First-principles data

PBEsol+DMFT at 600 K with a fixed double counting, paramagnetic run on Ti5Co2AuC5 [Pmma], double counting: fixed, bands: pbesol, kelvin: 600 finished: DMFT gap in the paramagnetic phase = 0.0 eV, DMFT mass enhancement = 2.04, Sommerfeld coefficient γ per formula unit from DMFT = 50.9 mJ/(mol K²), largest long-lived local moment along one axis in paramagnetic DMFT = 0.76 Bohr magnetons, largest instantaneous local magnetic moment along one axis from DMFT = 1.58 Bohr magnetons
DFT (r2SCAN) run on SrInO2(NO2) [P4bm] finished: density = 4.57 g/cm^3, formation energy ΔEcp relative to the most competing phases = 214 meV per atom, crystal binding energy relative to isolated atoms = 4.44 eV atom⁻¹
DFT (r2SCAN) run on Pb₇C₂ [P2₁/m, no. 11] finished: density = 10.48 g/cm^3, formation energy ΔEcp relative to the most competing phases = 42 meV per atom, crystal binding energy relative to isolated atoms = 3.84 eV atom⁻¹, DOS at EF = 0.40 per eV per atom
DFT (r2SCAN) run on Ni8Ga7Ge [R3], (12-32) surface, no spin finished: surface energy per unit area = 1.56 J/m2